Calculations on a surface Ge atom (bonded to Cl and 3 Ge; 2.2 Å below the surface's top heavy atom; one of 9 alike) of chlorine-passivated Ge(111) surface with one Cl per outermost Ge atom with HSE06 ΔSCF on r²SCAN+rVV10 geometries (remark: a 3p hole stands in for the 3d one) yield a core-level Ge 3d5/2 binding energy (from the vacuum level, calibrated to one measured line) of 36.03 eV and a core-level Ge 3d5/2 binding-energy shift (relative to the substrate's own line) of 0.47 eV.